DFT results

According to r2SCAN, tetragonal Al5CoNiRu3(110) surface in P4mm (d_slab = 6.3 Å) has a work function Φ of 4.80 eV. According to LDA+SOC, orthorhombic Hf2N(001) surface in Pnnm (d_slab = 4.8 Å) has a computed bandgap of 0.00 eV. According to PBEsol, tetragonal Al3CuPd2 in P4/mmm has a DOS within ~0.2 eV of EF of 0.280 states/eV per atom, a G_VRH of 55.32 GPa, a Hill-averaged Young's modulus of 148.4 GPa, an elastic stiffness coefficient c11 of 192.6 GPa, an elastic stiffness coefficient c12 of 136.0 GPa and an elastic stiffness coefficient c13 of 140.1 GPa. At the r2SCAN level, trigonal CuGaTe2(11-20) surface in P3m1 (d_slab = 6.4 Å) shows an ionization energy of 5.05 eV. At the WC level, Sb at the Zn position (Sb_Zn) (site 5 of 5) in trigonal Mg3S5Te3Zn5 in P3m1 (1/15 substitution) (remark: doubtful: it includes the strain energy of another functional's geometry) shows a substitution energy of 2.01 eV. At the EAM (force field) level, orthorhombic MoTi(010) surface in Pmmn (d_slab = 7.9 Å) shows a specific surface energy of 1.95 J/m². At the r²SCAN+SOC level, tetragonal Li4O5U(110) surface in I4/m (d_slab = 14.2 Å) (remark: doubtful: it includes the strain energy of another functional's geometry) shows a specific surface energy of 0.60 J/m². According to HSE06, Pb at the Ga position (Pb_Ga) (next to 3 As and 1 P) in triclinic As3Ga3InP in P1 (1/12 substitution) has a computed largest gap near EF of 0.471 eV and a computed electronic gap between occupied and empty levels of 0.000 eV. According to PBEsol, a (101) thin film of AlFe3V2 (roughly 11 Å in thickness, a {310} face of the cubic parent, outermost iron substituted with copper) has a DOS within ~0.2 eV of EF of 0.756 states/eV per atom, a spin polarization near the Fermi level of 33.46 % and a largest local spin magnetic moment μ_spin of 0.985 μ_B. At the HSE06 level, tetragonal CrCuO3SSr2(100) surface in P4/nmm (d_slab = 3.9 Å) shows an electron affinity of 1.30 eV. At the HSE12 level, a two-dimensional structure of HfSSe3Ti shows a computed largest gap near EF of 0.963 eV and a computed electronic gap between occupied and empty levels of 0.963 eV. According to r2SCAN, tetragonal Sc4SrZn5 in P4/mmm has a DOS within ~0.2 eV of EF of 0.704 states/eV per atom. According to PET-OMat-S+D3(BJ) (machine-learned potential), Br substituting for S (next to 1 Zn) in Zn2In2S5 in R3m (1 in 20) has a substitution energy of 0.08 eV. According to PBEsol, cubic Co4Mn3Ti in Im-3m has a total magnetic moment per atom of 1.62 μ_B/atom. At the rVV10 level, a neutral Nb monovacancy (V_Nb) in monoclinic Br3NbTe in P2/c (40-atom supercell, elemental reference states) shows a formation energy of 3.28 eV. At the HSE06 level, orthorhombic Co2Y2Zn in Immm shows a DOS within ~0.2 eV of EF of 0.408 states/eV per atom. According to PBEsol, a neutral Co vacancy in Ta2CoAl3 in P63/mmc (36-atom cell) has a DOS within ~0.4 eV of EF of 0.706 states/eV per atom. According to HSE12s, the (11-20) surface of Zr4SnPN2 in P-6m2 (8.3 Å film) has a DOS within ~0.2 eV of EF of 0.444 states/eV per atom. According to r2SCAN, Ca5Ga2N4 in Cmce has a ΔHf of -0.92 eV per atom. According to WC, trigonal CdPb2Se2Te(11-20) surface in P-3m1 (d_slab = 8.6 Å) has an electron affinity of 3.76 eV. According to PBEsol, cubic AsPtSb in P213 has a ΔHf of -0.51 eV per atom. According to r2SCAN, tetragonal InPd4Y5(101) surface in P4/mmm (d_slab = 10.3 Å) (remark: doubtful: the cells may differ in a second way, such as a distortion that only some of them made, so their differences needn't come from the stated change) has a work function Φ of 3.61 eV. According to HSE06, the (11-20) surface of PdNiIn2Bi in P3m1 (4.5 Å film) has a work function Φ of 4.31 eV. According to AM05, orthorhombic Ga4PdSr2Zn3 in C222 has a DOS within ~0.4 eV of EF of 0.408 states/eV per atom.